{"compound": "Be3ZnTe4", "space_group": "P-43m", "system": "point defect Vac_Zn, in the growth regime where the defect forms most readily", "method": "r²SCAN with HSE06 band edges", "remark": "further charges may be stable", "ΔE_f(q = +1) with the Fermi energy at the VBM [eV]": 1.96, "ΔE_f(q = 0) with the Fermi energy at the VBM [eV]": 1.89, "ΔE_f(q = -1) with the Fermi energy at the VBM [eV]": 2.07, "ΔE_f(q = -2) with the Fermi energy at the VBM [eV]": 2.97}
{"compound": "Bi2Ba5O10", "space_group": "Cc", "system": "point defect Gd_Bi, Wyckoff position 4a (0.02, 0.35, 0.7)", "method": "r²SCAN with HSE06 band edges", "number of unpaired spins in the -1 charge state (4f electrons not counted)": 1, "number of unpaired spins in the -2 charge state (4f electrons not counted)": 0.00}
{"compound": "(011)-oriented Zn2Ir2RuMgY3 surface", "space_group": "Amm2", "system": "outermost layer a half layer of Mg, subsurface YRuZn and, on the other side, outermost layer a half layer of Mg, subsurface Ir", "method": "r2SCAN meta-GGA", "avg. surface energy γ_s [J m-2]": 1.40, "mean surface stress (f_xx + f_yy)/2 (tension positive) [N/m]": 1.2}
{"compound": "BaCaGa4O8", "space_group": "Imm2", "system": "Ga vacancy", "method": "r²SCAN with HSE06 band edges", "ZPL position for electron capture by a center of charge +1 [eV]": 2.56, "lattice reorganization energy λ (e⁻ capture, initial q = +1) [eV]": 2.91}